r2SCAN meta-GGA predicts that PtGeSb (#14) has a N(E) within ~0.4 eV of E$_{F}$ of 0.125 states/eV per atom.
DFT-LDA gives MoVS$_{3}$Se (#8) (remark: doubtful: it includes the strain energy of another functional's geometry) a formation energy of -1.00 eV per atom.
HSE06 hybrid DFT predicts that the (11-20) surface of Ru2RhCoAl4 (R3m) (6.2 Å film) has a theoretical band gap of 0.00 eV.
r2SCAN+D3(BJ)-ATM predicts that a neutral vanadium vacancy (Vac$_{\mathrm{V}}$) (site 3 of 3) in TiV$_{3}$C$_{2}$Ge$_{2}$ (#156) (32-atom supercell) has a N(E) within ~0.4 eV of E$_{F}$ of 0.517 states/eV per atom.
HSE06 hybrid DFT gives an InGa$_{2}$Al$_{3}$P$_{6}$(100) slab (#5) (d$_{slab}$ = 5.9 Å) an E$_{vac}$ − E$_{CBM}$ of 4.87 eV.
DFT (PBEsol) predicts that CrFe3Co8 (Cm) (remark: doubtful) has a N(E) within ~0.4 eV of E$_{F}$ of 1.366 states/eV per atom, a spin polarisation near the Fermi level of -7.54 % and a maximum local spin moment of 2.104 μB.
r2SCAN meta-GGA predicts that the (110) surface of Y4ZnAl3 (P4/mmm) (5.0 Å film) has a theoretical band gap of 0.00 eV.
r2SCAN meta-GGA predicts that a Ca$_{8}$PtIn$_{2}$(001) slab (#12) (d$_{slab}$ = 13.5 Å) has a mean nearest-neighbour distance of 3.052 angstrom, a slab thickness between the outermost nuclei of 12.10 angstrom and a shortest interatomic distance of 2.819 angstrom.
HSE06 hybrid DFT predicts that CuGaSn$_{2}$O$_{6}$ (#146) (remark: doubtful: the average over energy may be far from the value at the Fermi level itself, and can even change the other way) has a N(E) within ~0.4 eV of E$_{F}$ of 0.302 states/eV per atom.
r2SCAN+D3(BJ) predicts that Sc$_{4}$Ru$_{2}$PdGa (#166) has a N(E) within ~0.4 eV of E$_{F}$ of 0.457 states/eV per atom.
SevenNet-0 (machine-learned potential) gives a Hf atom occupying a Zr lattice site (Hf$_{\mathrm{Zr}}$) in ScZr$_{2}$Al (#123) (on 1 of 16 sublattice sites) (remark: doubtful: it relaxed to a cell whose proportions differ from the given one's by over 8%) an energy of substitution of 0.11 eV.
HSE06 hybrid DFT predicts that an AuInSn(110) slab (#216) (d$_{slab}$ = 4.7 Å) has a theoretical band gap of 0.00 eV.